Computed values

* amorphous SiO2 surface bearing 4.1 OH groups per nm², RuO4 adsorbed on a full inhibitor layer of trimethoxy(propyl)silane (bound by Si(nPr)(OMe)3 + H* → SiC5H13O2* + CH4O; 2.8 per nm²), less one molecule per cell,, in-plane cell area 1.45 nm²: transition-state theory on HSE06-D3(BJ)//r2SCAN+rVV10 (remark: not checked against measurements; one patch of a glass that a learned potential made; the slab has a lower form; with estimated vibrations) Arrhenius Ea for molecular desorption at 250 °C 0.58 eV, log10 of the molecular desorption rate constant in s⁻¹ at 150 °C 8.5, log10 of the molecular desorption rate constant in s⁻¹ at 250 °C 9.8, log10 of the molecular desorption rate constant in s⁻¹ at 350 °C 10.7